Relaxed structures from a DFT study of Si on C's site at the C core of the basal 90° Shockley partial in SiC (P63mc)

They can include metastable forms and reference structures, such as a clean host or a free molecule. Learned potentials proposed many of the starting structures, and made any amorphous part.

The defect in the dipole's cell (C447Si449), relaxed in r2SCAN:
896
Lattice="19.5304 -20.1947 -1.4829 17.7455 20.1947 1.5496 0 0 12.3107" pbc="T T T"
C 19.094 -17.971 -0.007
Si 20.895 -17.348 0.006
C 20.982 -15.453 0.015
C 15.688 -15.425 -0.005
Si 17.462 -14.803 0.005
Si 22.777 -14.833 0.027
C 17.499 -12.909 0.021
C 22.816 -12.926 0.038
Si 15.737 -12.278 0.017
Si 21.042 -12.291 0.032
C 10.429 -10.416 0.02
C 15.736 -10.398 0.03
C 21.052 -10.395 0.043
Si 13.963 -9.781 0.027
Si 19.273 -9.763 0.04
C 8.646 -7.955 0.011
C 13.941 -7.902 0.038
Si 10.417 -7.36 0.03
Si 15.696 -7.261 0.046
C 10.408 -5.511 0.046
C 31.804 -5.317 0.033
Si 6.918 -4.861 -0.011
Si 28.175 -4.577 0.038
C 6.978 -2.992 -0.037
C 33.721 -2.813 0.008
C 28.164 -2.603 0.004
Si 5.293 -2.262 -0.046
Si 31.956 -2.15 -0.013
Si 26.388 -12.318 0.055
C 26.398 -10.4 0.057
Si 24.618 -9.752 0.053
C 19.25 -7.866 0.052
C 24.614 -7.834 0.064
C 29.969 -7.825 0.052
Si 21.023 -7.235 0.06
Si 26.397 -7.18 0.066
C 15.644 -5.375 0.061
C 20.969 -5.342 0.076
C 26.38 -5.259 0.079
Si 12.133 -4.823 0.06
Si 17.392 -4.729 0.07
Si 22.738 -4.696 0.088
C 12.072 -2.933 0.089
C 17.276 -2.835 0.086
C 22.623 -2.802 0.115
Si 10.303 -2.412 0.119
Si 15.478 -2.221 0.084
Si 20.799 -2.189 0.102
Si 26.225 -2.078 0.129
C 15.243 -0.333 0.096
C 20.586 -0.305 0.119
Si 13.405 0.278 0.131
Si 18.785 0.323 0.098
Si 24.051 0.368 0.187
C 25.843 -0.222 0.297
C 9.862 -0.572 0.411
C 8.294 -0.554 1.136
C 29.612 -0.196 1.308
Si 31.401 0.386 1.434
Si 18.238 -17.334 1.53
C 18.326 -15.442 1.544
Si 14.833 -14.777 1.536
Si 7.764 -7.352 1.546
C 7.775 -5.496 1.534
C 4.414 -2.883 1.498
C 30.988 -2.76 1.538
Si 7.878 -2.39 1.468
Si 2.689 -2.219 1.495
Si 34.652 -2.186 1.544
Si 29.201 -2.052 1.504
C 2.894 -0.323 1.473
C 34.856 -0.293 1.51
Si 4.716 0.288 1.465
Si 36.656 0.331 1.536
C 4.928 2.181 1.485
C 31.582 2.274 1.506
Si 6.766 2.774 1.49
Si 33.356 2.881 1.524
Si 28.166 3.021 1.527
C 6.82 4.679 1.518
C 28.18 4.869 1.542
Si 29.949 5.451 1.542
C 12.207 9.781 1.547
Si 10.429 10.44 1.542
C 15.794 12.31 1.535
C 21.094 12.279 1.545
Si 17.578 12.93 1.537
Si 22.865 12.881 1.548
Si 12.237 12.976 1.531
C 17.631 14.821 1.522
C 22.894 14.755 1.535
Si 19.419 15.447 1.525
Si 14.089 15.485 1.514
C 19.526 17.341 1.512
Si 17.785 17.992 1.502
C 23.661 -15.481 1.565
Si 20.109 -14.815 1.554
C 25.492 -12.956 1.591
C 14.857 -12.894 1.553
C 20.151 -12.915 1.567
Si 13.092 -12.273 1.552
Si 18.383 -12.285 1.563
Si 23.714 -12.303 1.581
C 13.088 -10.406 1.563
C 18.388 -10.396 1.575
C 23.726 -10.395 1.589
Si 11.313 -9.808 1.562
Si 16.614 -9.767 1.572
Si 21.943 -9.76 1.586
Si 27.29 -9.748 1.597
C 11.302 -7.946 1.568
C 16.588 -7.876 1.583
C 21.928 -7.855 1.598
C 27.293 -7.82 1.602
Si 13.054 -7.301 1.578
Si 18.353 -7.246 1.592
Si 23.706 -7.213 1.605
Si 29.076 -7.171 1.591
C 13.02 -5.426 1.593
C 18.297 -5.357 1.606
C 23.664 -5.314 1.622
C 29.087 -5.237 1.579
Si 9.537 -4.919 1.588
Si 14.754 -4.755 1.603
Si 20.056 -4.717 1.617
Si 30.917 -4.66 1.569
Si 25.444 -4.648 1.628
C 9.555 -3.087 1.636
C 14.657 -2.86 1.623
C 19.939 -2.823 1.636
Si 12.874 -2.265 1.634
Si 18.134 -2.203 1.625
C 17.936 -0.317 1.629
Si 16.13 0.311 1.623
C 10.518 2.088 1.611
C 15.955 2.204 1.608
C 21.256 2.228 1.631
C 26.431 2.389 1.635
Si 12.315 2.776 1.607
Si 17.716 2.84 1.613
Si 22.993 2.876 1.637
C 12.245 4.677 1.581
C 17.625 4.728 1.595
C 22.926 4.76 1.606
Si 8.626 5.293 1.558
Si 14.03 5.337 1.585
Si 19.388 5.366 1.597
Si 24.668 5.431 1.594
C 8.638 7.222 1.551
C 13.997 7.243 1.57
C 19.344 7.258 1.58
C 24.645 7.3 1.577
C 29.955 7.32 1.56
Si 12.208 7.87 1.56
Si 17.564 7.882 1.573
Si 22.871 7.893 1.579
Si 28.181 7.921 1.562
C 17.551 9.771 1.557
C 22.856 9.763 1.566
Si 15.777 10.41 1.55
Si 21.087 10.395 1.56
Si 26.396 10.378 1.568
C 25.351 -2.748 1.664
Si 23.489 -2.159 1.66
C 12.588 -0.376 1.697
C 23.223 -0.281 1.71
Si 21.427 0.337 1.664
Si 10.711 0.186 1.841
Si 26.623 0.544 1.88
Si 7.501 0.211 2.83
Si 28.827 0.549 2.812
C 7.008 -2.972 3.023
Si 5.322 -2.257 3.024
C 5.626 -0.366 2.955
C 32.222 -0.263 2.988
Si 2.053 0.315 3.015
Si 34.018 0.349 3.04
C 7.706 2.102 2.999
C 2.24 2.209 3.024
C 29.006 2.395 3.045
Si 4.066 2.811 3.039
C 16.874 17.359 3.041
C 19.096 -17.972 3.066
Si 20.898 -17.35 3.076
C 20.982 -15.454 3.09
C 15.687 -15.425 3.073
Si 17.461 -14.803 3.083
Si 22.778 -14.836 3.101
C 17.499 -12.909 3.099
C 22.815 -12.928 3.114
Si 15.737 -12.278 3.095
Si 21.042 -12.292 3.11
Si 26.39 -12.316 3.13
C 10.428 -10.417 3.098
C 15.736 -10.397 3.108
C 21.053 -10.395 3.121
C 26.399 -10.398 3.133
Si 13.963 -9.78 3.105
Si 19.273 -9.764 3.117
Si 24.619 -9.752 3.131
C 8.647 -7.951 3.088
C 13.942 -7.901 3.116
C 19.25 -7.866 3.129
C 24.614 -7.834 3.142
C 29.969 -7.824 3.13
Si 10.42 -7.358 3.107
Si 15.698 -7.261 3.124
Si 21.023 -7.235 3.138
Si 26.396 -7.18 3.144
C 10.414 -5.508 3.122
C 15.649 -5.377 3.138
C 31.804 -5.317 3.111
Si 6.931 -4.848 3.062
Si 12.144 -4.824 3.136
Si 17.398 -4.731 3.148
Si 28.175 -4.577 3.115
C 33.72 -2.813 3.086
C 28.163 -2.603 3.081
Si 31.955 -2.15 3.065
C 13.281 2.181 3.14
C 34.197 2.239 3.063
Si 9.569 2.706 3.115
Si 15.046 2.829 3.143
Si 30.765 2.943 3.051
C 9.54 4.637 3.103
C 14.953 4.719 3.126
C 20.283 4.737 3.141
C 25.548 4.831 3.134
C 30.812 4.816 3.077
Si 5.937 5.315 3.067
Si 11.332 5.309 3.114
Si 16.724 5.36 3.129
Si 22.037 5.381 3.14
Si 27.302 5.466 3.091
C 11.317 7.229 3.101
C 16.679 7.256 3.114
C 21.999 7.266 3.121
C 27.296 7.326 3.099
Si 9.533 7.871 3.089
Si 14.893 7.88 3.105
Si 20.224 7.884 3.116
Si 25.521 7.912 3.113
C 9.538 9.791 3.082
C 14.884 9.776 3.09
C 20.207 9.766 3.101
C 25.511 9.772 3.108
Si 13.106 10.422 3.084
Si 18.438 10.404 3.094
Si 23.737 10.384 3.103
C 13.122 12.331 3.072
C 18.452 12.298 3.078
C 23.737 12.255 3.089
Si 14.915 12.946 3.071
Si 20.229 12.916 3.081
C 14.965 14.84 3.056
C 20.278 14.802 3.066
Si 22.057 15.417 3.069
Si 16.766 15.463 3.058
C 20.969 -5.342 3.154
C 26.38 -5.259 3.157
Si 22.738 -4.696 3.165
C 12.102 -2.942 3.165
C 17.291 -2.838 3.163
C 22.623 -2.802 3.193
Si 10.34 -2.416 3.191
Si 15.502 -2.221 3.159
Si 20.799 -2.19 3.18
Si 26.224 -2.078 3.207
C 15.31 -0.332 3.163
C 20.585 -0.306 3.196
Si 13.51 0.287 3.175
Si 18.784 0.322 3.174
C 18.616 2.215 3.157
C 23.869 2.258 3.183
Si 20.366 2.851 3.164
Si 25.572 2.97 3.172
Si 24.05 0.367 3.265
C 25.841 -0.222 3.375
C 9.963 -0.585 3.455
C 8.426 -0.559 4.191
C 29.612 -0.196 4.386
Si 7.898 -2.371 4.541
C 2.917 -0.325 4.53
Si 31.401 0.386 4.512
Si 18.24 -17.335 4.604
C 23.662 -15.482 4.633
C 18.326 -15.443 4.62
Si 14.833 -14.778 4.614
Si 20.11 -14.817 4.629
C 14.857 -12.895 4.631
C 20.151 -12.916 4.644
Si 13.092 -12.273 4.629
Si 18.383 -12.286 4.641
C 13.089 -10.407 4.641
Si 11.314 -9.81 4.638
Si 16.614 -9.767 4.65
C 11.305 -7.95 4.643
Si 7.764 -7.347 4.622
C 7.778 -5.49 4.61
Si 30.917 -4.66 4.647
C 4.422 -2.892 4.56
C 30.988 -2.76 4.616
Si 2.703 -2.216 4.563
Si 34.655 -2.186 4.619
Si 29.201 -2.052 4.582
C 34.86 -0.293 4.582
Si 4.795 0.26 4.562
Si 36.662 0.33 4.603
C 4.97 2.162 4.567
C 31.581 2.274 4.584
Si 6.831 2.703 4.582
Si 33.355 2.881 4.602
Si 28.166 3.021 4.605
C 6.844 4.643 4.602
C 28.179 4.869 4.62
Si 8.637 5.298 4.629
Si 29.949 5.45 4.62
C 8.64 7.226 4.626
C 14.004 7.253 4.647
C 29.955 7.32 4.637
Si 12.214 7.878 4.636
Si 28.18 7.92 4.639
C 12.209 9.786 4.624
C 17.551 9.773 4.635
C 22.856 9.765 4.644
Si 10.43 10.442 4.62
Si 15.777 10.412 4.627
Si 21.089 10.396 4.638
Si 26.397 10.38 4.645
C 15.795 12.311 4.612
C 21.097 12.281 4.622
Si 17.58 12.931 4.614
Si 22.869 12.886 4.624
Si 12.237 12.976 4.609
C 17.633 14.821 4.599
C 22.905 14.76 4.608
Si 19.423 15.449 4.601
Si 14.089 15.485 4.591
C 19.533 17.343 4.583
Si 17.793 17.993 4.575
C 17.982 19.889 4.553
C 25.493 -12.955 4.661
Si 23.715 -12.303 4.655
C 18.389 -10.396 4.653
C 23.726 -10.395 4.666
Si 21.943 -9.76 4.663
Si 27.29 -9.748 4.674
C 16.589 -7.877 4.662
C 21.928 -7.855 4.676
C 27.293 -7.82 4.68
Si 13.055 -7.3 4.656
Si 18.353 -7.246 4.67
Si 23.706 -7.213 4.683
Si 29.076 -7.17 4.668
C 13.025 -5.424 4.673
C 18.298 -5.358 4.686
C 23.664 -5.314 4.7
C 29.087 -5.237 4.657
Si 9.543 -4.914 4.662
Si 14.761 -4.756 4.68
Si 20.057 -4.717 4.696
Si 25.443 -4.648 4.706
C 9.566 -3.087 4.697
C 14.678 -2.864 4.699
C 19.942 -2.824 4.716
C 25.35 -2.748 4.742
Si 12.906 -2.261 4.699
Si 18.138 -2.204 4.707
Si 23.488 -2.159 4.738
C 12.729 -0.367 4.717
C 17.945 -0.318 4.715
Si 16.145 0.312 4.707
Si 21.424 0.336 4.743
C 10.584 2.12 4.655
C 15.958 2.206 4.689
C 21.254 2.228 4.709
C 26.43 2.389 4.713
Si 12.354 2.804 4.669
Si 17.718 2.841 4.693
Si 22.991 2.875 4.715
C 12.267 4.699 4.656
C 17.627 4.729 4.674
C 22.925 4.759 4.683
Si 14.044 5.35 4.66
Si 19.39 5.367 4.675
Si 24.667 5.431 4.672
C 19.345 7.259 4.658
C 24.645 7.3 4.655
Si 17.566 7.884 4.651
Si 22.872 7.894 4.657
C 23.221 -0.281 4.789
Si 10.94 0.223 4.767
Si 26.622 0.544 4.957
Si 28.827 0.548 5.89
C 19.097 -17.974 6.142
Si 20.899 -17.354 6.147
Si 6.929 -4.836 6.134
C 7.004 -2.953 6.097
Si 5.3 -2.244 6.104
Si 31.957 -2.15 6.142
C 5.513 -0.424 6.084
C 32.224 -0.264 6.064
Si 8.282 0.167 6.052
Si 2.047 0.309 6.069
Si 34.022 0.348 6.115
C 7.846 2.077 6.106
C 2.239 2.205 6.09
C 34.199 2.238 6.14
C 29.006 2.395 6.123
Si 4.066 2.808 6.093
Si 30.765 2.943 6.129
Si 5.939 5.315 6.127
Si 14.915 12.946 6.149
C 14.966 14.84 6.133
C 20.28 14.801 6.141
Si 22.061 15.42 6.14
Si 16.768 15.464 6.134
C 16.877 17.359 6.114
C 20.984 -15.457 6.165
C 15.688 -15.426 6.151
Si 17.462 -14.804 6.16
Si 22.779 -14.837 6.171
C 17.499 -12.91 6.176
C 22.816 -12.928 6.189
Si 15.737 -12.278 6.173
Si 21.043 -12.292 6.186
Si 26.39 -12.319 6.203
C 10.429 -10.415 6.176
C 15.737 -10.398 6.185
C 21.053 -10.395 6.198
C 26.399 -10.4 6.209
Si 13.964 -9.781 6.182
Si 19.273 -9.764 6.195
Si 24.619 -9.752 6.208
C 8.646 -7.952 6.164
C 13.943 -7.903 6.193
C 19.251 -7.866 6.208
C 24.614 -7.835 6.219
C 29.969 -7.824 6.208
Si 10.422 -7.365 6.179
Si 15.698 -7.261 6.203
Si 21.023 -7.235 6.216
Si 26.397 -7.18 6.222
C 10.42 -5.522 6.186
C 15.649 -5.377 6.219
C 20.969 -5.342 6.233
C 26.38 -5.259 6.235
C 31.805 -5.317 6.189
Si 12.138 -4.813 6.207
Si 17.398 -4.731 6.227
Si 22.738 -4.696 6.244
Si 28.175 -4.577 6.193
C 12.09 -2.919 6.229
C 17.291 -2.837 6.245
C 33.722 -2.813 6.162
C 28.164 -2.603 6.159
Si 10.331 -2.342 6.22
Si 15.503 -2.221 6.241
C 13.281 2.189 6.227
C 18.614 2.215 6.239
Si 9.629 2.771 6.163
Si 15.05 2.833 6.226
Si 20.365 2.851 6.243
Si 25.571 2.97 6.249
C 9.567 4.674 6.17
C 14.955 4.723 6.207
C 20.283 4.737 6.22
C 25.548 4.831 6.212
C 30.811 4.816 6.155
Si 11.35 5.332 6.187
Si 16.726 5.362 6.208
Si 22.037 5.381 6.218
Si 27.302 5.466 6.169
C 11.324 7.242 6.177
C 16.68 7.258 6.192
C 21.999 7.266 6.198
C 27.296 7.326 6.177
Si 9.536 7.871 6.166
Si 14.896 7.885 6.184
Si 20.224 7.885 6.194
Si 25.521 7.912 6.19
C 9.538 9.792 6.16
C 14.885 9.78 6.169
C 20.208 9.767 6.179
C 25.511 9.772 6.185
Si 13.106 10.422 6.163
Si 18.438 10.405 6.172
Si 23.737 10.386 6.18
C 13.122 12.331 6.15
C 18.453 12.298 6.156
C 23.738 12.259 6.167
Si 20.23 12.917 6.157
C 22.623 -2.802 6.272
Si 20.798 -2.19 6.26
Si 26.224 -2.078 6.285
C 10.157 -0.436 6.263
C 15.312 -0.332 6.257
C 20.583 -0.306 6.278
Si 13.52 0.294 6.257
Si 18.782 0.322 6.26
Si 24.049 0.367 6.342
C 23.869 2.258 6.261
C 25.841 -0.222 6.452
C 29.614 -0.196 7.464
C 4.405 -2.901 7.649
Si 2.684 -2.221 7.64
C 2.848 -0.328 7.618
Si 4.673 0.258 7.559
Si 31.403 0.385 7.589
C 4.944 2.161 7.623
Si 6.806 2.729 7.612
Si 17.794 17.992 7.647
C 17.978 19.887 7.62
Si 18.241 -17.337 7.681
C 23.659 -15.48 7.708
C 18.327 -15.444 7.697
Si 14.833 -14.778 7.691
Si 20.111 -14.818 7.705
C 25.491 -12.953 7.736
C 14.857 -12.895 7.709
C 20.152 -12.917 7.721
Si 13.092 -12.272 7.707
Si 18.384 -12.286 7.718
Si 23.713 -12.303 7.731
C 13.088 -10.406 7.719
C 18.389 -10.396 7.731
C 23.726 -10.395 7.743
Si 11.312 -9.807 7.717
Si 16.614 -9.767 7.728
Si 21.943 -9.76 7.741
C 11.301 -7.944 7.724
C 16.588 -7.876 7.741
Si 7.758 -7.352 7.698
Si 13.054 -7.301 7.73
Si 18.353 -7.246 7.749
Si 29.076 -7.171 7.746
C 7.764 -5.498 7.687
C 13.021 -5.426 7.743
C 29.087 -5.237 7.734
Si 9.528 -4.931 7.7
Si 30.917 -4.66 7.724
C 9.525 -3.106 7.697
C 30.989 -2.76 7.693
Si 7.822 -2.407 7.676
Si 34.655 -2.187 7.695
Si 29.202 -2.052 7.66
C 34.861 -0.294 7.659
Si 36.664 0.328 7.678
Si 10.913 0.352 7.699
C 10.58 2.196 7.728
C 31.582 2.274 7.661
Si 33.357 2.88 7.679
Si 28.166 3.021 7.682
C 6.835 4.655 7.656
C 12.27 4.715 7.737
C 28.179 4.869 7.698
Si 8.635 5.29 7.701
Si 14.047 5.357 7.742
Si 24.667 5.431 7.749
Si 29.949 5.451 7.698
C 8.641 7.221 7.704
C 14.005 7.257 7.725
C 19.345 7.258 7.735
C 24.645 7.3 7.732
C 29.955 7.32 7.715
Si 12.213 7.876 7.718
Si 17.565 7.883 7.73
Si 22.871 7.894 7.734
Si 28.181 7.921 7.717
C 12.208 9.785 7.705
C 17.551 9.772 7.713
C 22.856 9.765 7.72
Si 10.429 10.441 7.698
Si 15.777 10.412 7.707
Si 21.089 10.397 7.715
Si 26.396 10.38 7.722
C 15.795 12.311 7.691
C 21.097 12.282 7.7
Si 17.579 12.931 7.691
Si 22.869 12.89 7.702
Si 12.238 12.976 7.687
C 17.633 14.821 7.675
C 22.903 14.765 7.686
Si 19.424 15.448 7.675
Si 14.09 15.485 7.668
C 19.535 17.341 7.653
Si 27.29 -9.749 7.751
C 21.928 -7.855 7.753
C 27.293 -7.821 7.757
Si 23.706 -7.214 7.76
C 18.296 -5.357 7.765
C 23.664 -5.314 7.778
Si 14.755 -4.753 7.757
Si 20.056 -4.717 7.775
Si 25.444 -4.648 7.784
C 14.659 -2.856 7.776
C 19.939 -2.823 7.796
C 25.35 -2.748 7.82
Si 12.877 -2.26 7.773
Si 18.133 -2.203 7.789
Si 23.489 -2.159 7.816
C 7.999 -0.561 7.767
C 12.663 -0.359 7.814
C 17.933 -0.316 7.802
Si 16.127 0.313 7.803
Si 21.425 0.337 7.823
C 15.952 2.206 7.776
C 21.254 2.228 7.788
C 26.431 2.389 7.791
Si 12.361 2.835 7.758
Si 17.715 2.841 7.774
Si 22.992 2.876 7.793
C 17.625 4.729 7.753
C 22.926 4.76 7.761
Si 19.389 5.367 7.754
C 23.222 -0.281 7.867
Si 26.623 0.544 8.034
Si 28.828 0.548 8.967
C 32.225 -0.264 9.142
Si 7.078 0.247 9.114
C 19.095 -17.973 9.222
Si 20.896 -17.351 9.23
C 20.984 -15.456 9.244
C 15.688 -15.425 9.228
Si 17.463 -14.804 9.238
C 8.643 -7.952 9.242
Si 6.912 -4.869 9.224
C 6.961 -3.006 9.207
C 33.723 -2.813 9.24
C 28.164 -2.603 9.237
Si 5.263 -2.276 9.189
Si 31.957 -2.15 9.219
Si 9.376 -0.518 9.198
C 5.355 -0.373 9.168
Si 2.023 0.312 9.159
Si 34.023 0.347 9.193
C 7.625 2.104 9.191
C 2.231 2.205 9.17
C 34.2 2.238 9.217
C 29.007 2.395 9.2
Si 4.053 2.813 9.164
Si 30.765 2.943 9.207
C 30.812 4.816 9.233
Si 5.933 5.321 9.197
Si 27.302 5.466 9.247
Si 9.531 7.868 9.245
C 9.537 9.789 9.237
C 14.884 9.777 9.249
Si 13.105 10.421 9.242
C 13.122 12.331 9.228
C 18.451 12.296 9.234
C 23.733 12.255 9.245
Si 14.915 12.946 9.227
Si 20.227 12.914 9.235
C 14.966 14.84 9.211
C 20.274 14.798 9.22
Si 22.053 15.412 9.221
Si 16.768 15.464 9.211
C 16.878 17.36 9.191
Si 22.777 -14.834 9.251
C 17.5 -12.91 9.254
C 22.816 -12.927 9.268
Si 15.737 -12.278 9.25
Si 21.043 -12.292 9.264
Si 26.388 -12.319 9.283
C 10.428 -10.416 9.253
C 15.736 -10.397 9.263
C 21.052 -10.395 9.276
C 26.398 -10.401 9.287
Si 13.963 -9.78 9.26
Si 19.273 -9.764 9.273
Si 24.618 -9.753 9.286
C 13.94 -7.9 9.271
C 19.25 -7.866 9.286
C 24.614 -7.835 9.297
C 29.969 -7.825 9.286
Si 10.413 -7.352 9.259
Si 15.696 -7.26 9.28
Si 21.023 -7.235 9.294
Si 26.397 -7.181 9.299
C 10.399 -5.494 9.268
C 15.643 -5.374 9.296
C 20.969 -5.342 9.311
C 26.38 -5.259 9.312
C 31.805 -5.317 9.266
Si 12.143 -4.837 9.283
Si 17.392 -4.729 9.305
Si 22.738 -4.696 9.322
Si 28.175 -4.577 9.271
C 12.086 -2.951 9.302
C 17.277 -2.834 9.324
C 22.623 -2.802 9.35
Si 10.296 -2.56 9.285
Si 15.48 -2.218 9.322
Si 20.798 -2.189 9.338
C 15.256 -0.33 9.348
Si 18.781 0.323 9.339
C 13.257 2.187 9.315
C 18.615 2.215 9.317
C 23.87 2.258 9.338
Si 9.536 2.684 9.257
Si 15.037 2.827 9.31
Si 20.366 2.852 9.321
Si 25.572 2.97 9.327
C 9.527 4.62 9.256
C 14.948 4.718 9.286
C 20.283 4.737 9.298
C 25.548 4.831 9.289
Si 11.325 5.305 9.268
Si 16.722 5.358 9.288
Si 22.037 5.381 9.296
C 11.313 7.225 9.255
C 16.678 7.255 9.27
C 21.999 7.266 9.276
C 27.296 7.327 9.255
Si 14.893 7.882 9.264
Si 20.224 7.884 9.272
Si 25.521 7.912 9.267
C 20.207 9.766 9.256
C 25.51 9.772 9.262
Si 18.437 10.404 9.25
Si 23.736 10.384 9.257
Si 26.225 -2.078 9.362
C 20.583 -0.305 9.356
Si 13.432 0.294 9.364
Si 24.051 0.368 9.42
C 25.843 -0.222 9.529
C 7.985 -0.522 10.53
C 29.614 -0.196 10.541
C 4.394 -2.891 10.738
Si 7.825 -2.397 10.729
Si 2.67 -2.222 10.73
Si 29.202 -2.052 10.737
C 2.832 -0.325 10.721
C 34.858 -0.293 10.741
Si 4.618 0.291 10.716
Si 31.403 0.385 10.667
C 4.905 2.182 10.721
C 31.583 2.274 10.739
Si 6.745 2.789 10.724
Si 14.09 15.485 10.746
C 19.527 17.341 10.737
Si 17.787 17.992 10.729
C 17.965 19.887 10.709
Si 18.241 -17.335 10.762
C 23.653 -15.472 10.795
C 18.328 -15.443 10.776
Si 14.833 -14.777 10.769
Si 20.111 -14.816 10.786
C 14.857 -12.894 10.786
C 20.152 -12.916 10.8
C 25.488 -12.944 10.821
Si 13.092 -12.272 10.784
Si 18.384 -12.286 10.796
Si 23.711 -12.299 10.812
C 13.087 -10.405 10.796
C 18.389 -10.396 10.808
C 23.724 -10.393 10.822
Si 11.311 -9.806 10.793
Si 16.614 -9.767 10.805
Si 21.942 -9.759 10.818
Si 27.289 -9.75 10.83
C 11.298 -7.942 10.799
C 16.588 -7.876 10.817
C 21.927 -7.854 10.831
C 27.293 -7.822 10.835
Si 7.76 -7.358 10.779
Si 13.052 -7.302 10.812
Si 18.352 -7.245 10.825
Si 23.706 -7.214 10.838
Si 29.076 -7.171 10.824
C 7.766 -5.504 10.77
C 13.015 -5.427 10.828
C 18.295 -5.356 10.841
C 29.087 -5.237 10.812
Si 9.524 -4.926 10.826
Si 14.748 -4.753 10.836
Si 30.917 -4.66 10.802
C 30.989 -2.76 10.771
Si 34.653 -2.187 10.776
Si 36.658 0.33 10.764
Si 12.314 2.784 10.842
Si 33.357 2.88 10.757
Si 28.166 3.021 10.76
C 6.812 4.686 10.75
C 12.24 4.679 10.815
C 17.623 4.727 10.831
C 22.926 4.76 10.839
C 28.18 4.869 10.775
Si 8.622 5.287 10.786
Si 14.029 5.338 10.818
Si 19.388 5.366 10.832
Si 24.668 5.431 10.827
Si 29.949 5.451 10.775
C 8.638 7.218 10.783
C 13.995 7.243 10.802
C 19.344 7.258 10.813
C 24.645 7.3 10.81
C 29.954 7.32 10.793
Si 12.206 7.868 10.795
Si 17.564 7.881 10.808
Si 22.871 7.893 10.812
Si 28.18 7.921 10.795
C 12.206 9.78 10.781
C 17.55 9.771 10.791
C 22.855 9.764 10.799
Si 10.428 10.439 10.776
Si 15.777 10.41 10.785
Si 21.087 10.394 10.793
Si 26.396 10.38 10.799
C 15.794 12.31 10.769
C 21.091 12.277 10.778
Si 17.578 12.93 10.769
Si 22.862 12.879 10.781
Si 12.237 12.976 10.764
C 22.89 14.749 10.769
C 17.631 14.821 10.754
Si 19.42 15.447 10.755
C 23.665 -5.314 10.855
Si 20.055 -4.716 10.852
Si 25.444 -4.648 10.861
C 9.524 -3.085 10.874
C 14.637 -2.855 10.855
C 19.936 -2.823 10.872
C 25.351 -2.748 10.898
Si 12.842 -2.273 10.86
Si 18.129 -2.202 10.863
Si 23.49 -2.159 10.893
C 12.504 -0.381 10.905
C 17.926 -0.316 10.875
C 23.224 -0.281 10.944
Si 16.114 0.311 10.874
Si 21.428 0.337 10.899
C 10.498 2.11 10.853
C 15.949 2.204 10.851
C 21.256 2.228 10.865
C 26.431 2.389 10.868
Si 17.713 2.839 10.851
Si 22.993 2.876 10.87
Si 10.65 0.253 11.129
Si 26.624 0.544 11.112
Si 28.828 0.549 12.044
Si 7.352 0.229 12.102
C 5.523 -0.361 12.213
C 32.223 -0.264 12.221
C 7.652 2.117 12.248
Si 2.019 0.317 12.259
Si 34.02 0.348 12.273
C 2.224 2.21 12.258
C 34.2 2.238 12.296
C 29.007 2.395 12.278
Si 4.038 2.827 12.264
Si 30.765 2.943 12.284
C 9.525 4.63 12.341
C 30.812 4.817 12.31
Si 5.925 5.336 12.292
Si 11.321 5.301 12.35
Si 27.303 5.466 12.324
C 11.312 7.222 12.334
C 16.675 7.253 12.347
C 27.296 7.326 12.332
Si 9.531 7.867 12.323
Si 14.889 7.876 12.34
Si 20.224 7.883 12.35
Si 25.521 7.912 12.345
C 9.536 9.788 12.315
C 14.882 9.774 12.325
C 20.207 9.765 12.334
C 25.511 9.772 12.34
Si 13.105 10.419 12.318
Si 18.437 10.403 12.328
Si 23.736 10.382 12.336
C 13.122 12.329 12.305
C 18.45 12.296 12.312
C 23.734 12.253 12.323
Si 14.915 12.945 12.304
Si 20.226 12.913 12.313
C 14.965 14.84 12.289
C 20.272 14.799 12.3
Si 22.049 15.411 12.303
Si 16.766 15.463 12.29
C 16.876 17.36 12.273
C 13.248 2.17 12.383
C 18.617 2.215 12.391
C 23.87 2.258 12.416
Si 9.519 2.703 12.368
Si 15.03 2.82 12.382
Si 20.367 2.852 12.397
Si 25.572 2.97 12.405
C 14.941 4.711 12.361
C 20.283 4.737 12.375
C 25.548 4.831 12.367
Si 16.718 5.355 12.364
Si 22.037 5.381 12.373
C 21.999 7.266 12.354
C 17.964 19.888 13.796
